Formula, Symmetry, Case, Functional, Result
Fe9Se2S6, "I4/mmm, No. 139", -, DFT-PBEsol, energy of formation -0.4 eV/atom
dicesium sodium yttrium hexachloride, "Fm-3m, No. 225", "S_Cl center, 1 in 24", HSE06+SOC, "calculated widest gap near the Fermi level 3.475 eV; calculated gap between filled and empty levels 1.864 eV; net spin moment of the cell 0.998 μB; largest spin moment on one atom 0.511 μB; largest orbital moment on one atom, in size 0.016 μB"
Ge6SnSe8, -, isolated sheet, DFT-HSE06, electron affinity 4.6 eV
Hf3ZrTi4Ge4, "Amm2, No. 38", -, PET-OMat-S (machine-learned potential), transverse speed of sound in a polycrystal 2.797 km/s; elastic Debye temperature 355.0 K